DFT results

| Formula | Space group | System | Functional | QTAIM (Bader) net atomic charge of Na at the saddle point [e] | Na magnetic moment at the saddle point [μ_B] | Relaxation volume at the saddle point [Å³] | d_min(Na-Ta) at the TS [Å] | d_min(Na-N) at the TS [Å] |
|---|---|---|---|---|---|---|---|---|
| Ta2N (tantalum heminitride) | P-31m, No. 162 | sodium diffusing interstitially | r²SCAN | 0.66 | 0 | 14.9 | 2.17 | 2.34 |